{"formula": "Ca2NiAl4Sn2", "sg": "I4/mmm, #139", "xc": "r2SCAN", "magnetic moment per atom [μB/atom]": 0.0}
{"formula": "Ba12Ru3MoO28", "sg": "P1, #1", "xc": "r2SCAN", "remark": "the magnetic order is undecided", "magnetic moment per atom [μB/atom]": 0.0}
{"formula": "CaPtF6 (calcium hexafluoroplatinate)", "sg": "R-3, #148", "xc": "r2SCAN0", "magnetic moment per atom [μB/atom]": 0.0}
{"formula": "YCd3", "sg": "Cmcm, #63", "xc": "PBEsol", "magnetic moment per atom [μB/atom]": 0.0}
{"formula": "AlWO4", "sg": "C2/m, #12", "xc": "r2SCAN", "magnetic moment per atom [μB/atom]": 0.0}
{"formula": "ordered Ta0.5Nb0.5O2", "sg": "Cmmm, #65", "xc": "r2SCAN", "magnetic moment per atom [μB/atom]": 0.0}
{"formula": "CaHgO2", "sg": "R-3m", "xc": "HSE06+D3", "magnetic moment per atom [μB/atom]": 0.0}
{"formula": "Y5Ir2Te2", "sg": "Cmce", "xc": "r2SCAN+rVV10", "remark": "the magnetic order is undecided", "magnetic moment per atom [μB/atom]": 0.1}